Computed values

formula, space group, case, expt., functional, Debye temperature ΘD from the average sound velocity [K]
HfZr2Pt4Ge4, Immm, at the lattice parameters of HfZr2Ni4Ge4, -, DFT (PBEsol), 374.6
VRh, P4/mmm, -, -, DFT (r2SCAN), 456.1
vanadium digermanide (VGe2), I4/mmm, -, -, DFT (PBEsol), 524.3
TaCuGa2, P4/mmm, -, -, DFT (PBEsol), 371.5
NaLiNb2S4, P-3m1, -, -, DFT (PBEsol), 471.3
U2Nb, P6/mmm, -, -, DFT (PBEsol), 324.8
Y3Cu4Ge4, Immm, -, -, DFT (r2SCAN), 411.1
TiNb3Co2Si4, C2, -, -, DFT (r2SCAN), 610.4
ordered Mg0.8Zn0.2Se0.2Te0.8, Cm, -, -, DFT (PBEsol), 197.4
HfZrNiCo, F-43m, at the lattice parameters of HfZrRuCo, -, DFT (r2SCAN), 303.1
PdCu2Sn4, C2/m, -, -, DFT (PBEsol), 242.6
AlB2-type vanadium diboride, -, -, "Debye temperature = 850 K (calorimetric, low-temperature specific heat)", DFT (PBEsol), 1160
tristrontium diarsenide (Sr3As2), Fdd2, -, -, PET-OMat-S (machine-learned potential), 181.6
MgZrN2, I4_1/amd, -, -, BEEF-vdW, 734.6
Ru2AgCu3, Amm2, -, -, DFT (PBEsol), 315.6
KZrS2, R-3m, -, -, DFT (r2SCAN), 383.8